| formula | symmetry | theory | E_form [eV atom⁻¹] |
|---|---|---|---|
| CaSnF₆ | Fm-3m, no. 225 | r²SCAN+rVV10 | -3.34 |